Simulation summary

Mn on Ga's site next to P on N's site in wurtzite GaN (P63mc) (charge +2, spin 1, about C3v symmetry, nucleus: Ga with 4 N at 1.91 to 2.02 Å, 2.96 Å from the atom with the most spin, mean of 3 alike) was studied in PBEsol on HSE06 geometries, where its quadrupole coupling eQVzz/h of ⁶⁹Ga equals 27.5 MHz and its net spin on the atom (in its Voronoi cell) equals 0.011 electrons.
A rhenium substitutional on gallium (Re_Ga) in β-Ga2O3 (C2/m) (charge +3, spin 1/2, on the Ga site with 6 O at a mean 2.00 Å, about Cs symmetry, nucleus: Ga with 6 O at 1.89 to 2.16 Å, 3.17 Å from the atom with the most spin, mean of 2 alike) was studied in DD-PBE0 on HSE06 geometries, where its quadrupole coupling eQVzz/h of ⁶⁹Ga equals 18.6 MHz and its net spin on the atom (in its Voronoi cell) equals 0.012 electrons.
Within DD-PBE0 on HSE06 geometries, the magnesium-gallium pair (Mg_Si–Ga_Si) in 4H-SiC (4H polytype, charge -1, spin 1, on the hexagonal site of Si and the quasi-cubic site of Si, about C1 symmetry, nucleus: Ga with 4 C at 1.98 to 1.99 Å, part of the defect, 1.98 Å from the atom with the most spin) (remark: the ground state is unsure) is found to have a quadrupole coupling eQVzz/h of ⁶⁹Ga of 7.42 MHz and a net spin on the atom (in its Voronoi cell) of 0.005 electrons.